| formula | space group | system | theory | remark | n_defect for a 10% reduction in κL at 300 K [per cm³] | n_defect for a 50% reduction in κL at 300 K [per cm³] |
|---|---|---|---|---|---|---|
| wurtzite ZnO | P63mc | Sb on Zn's site, charge +2, 1 unpaired electron, no free-carrier scattering, averaged over directions | r²SCAN + T-matrix and Boltzmann transport | this method missed its lab check on dopants that give free carriers; the defect's scattering is probably a little low; leaves out scattering by the defect's spin or reorientation | 3.1e+18 | 5.5e+19 |